Calculated properties

| Crystal | Space group | Theory | Formation energy per atom [eV atom⁻¹] |
|---|---|---|---|
| As3GeLa8Se4 | R-3m, #166 | r2SCAN+rVV10 | -2.0 |